TiAl3-type InPd₃, Re-on-In substitution (ReIn), site fraction 1/8
functional: GGA-PBEsol
density of states within about 0.4 eV of the Fermi energy: 0.606 states/eV per atom